{"compound": "Ba2SiTe4", "space_group": "P21/m", "method": "HSE06", "V/N [Å³ per atom]": 38.0}
{"compound": "AlNi5", "space_group": "P-62m, No. 189", "method": "PBEsol", "V/N [Å³ per atom]": 10.7}